Computed values

- indium gallium zinc oxide (R3m, #160), substitutional W on the In site, ordered model, charge +3: HSE (remark: its small supercell probably lowers the symmetry) on-site IFC of W (softest axis) 24.7 eV/Å², on-site force constant of W along the intermediate principal axis 36.2 eV/Å², on-site spring constant k$_{max}$ of tungsten in the direction of greatest stiffness 36.7 eV/Å²
- zinc-blende AlP (F-43m), W on Al's site, charge +1, 2 unpaired electrons: HSE W self-force constant (same in all directions) 18.9 eV/Å²
- 3C-SiC (F-43m), W on C's site, charge +4, W relaxed off the site, like an interstitial beside a vacancy: r²SCAN on-site IFC of W (softest axis) 27.8 eV/Å², on-site force constant of W along the intermediate principal axis 39.8 eV/Å², on-site spring constant k$_{max}$ of tungsten in the direction of greatest stiffness 39.8 eV/Å²
- zincblende GeSi, substitutional W on the Ge site, ordered model, neutral, 2 unpaired electrons: r²SCAN W self-force constant (same in all directions) 16.5 eV/Å²
- zincblende gallium(III) arsenide, W in an interstitial position, neutral: HSE (remark: from a small supercell, whose images affect the defect strongly) W self-force constant (same in all directions) 12.0 eV/Å²
- B3 aluminum arsenide, substitutional W on the Al site, charge +1, 2 unpaired electrons: HSE W self-force constant (same in all directions) 16.6 eV/Å²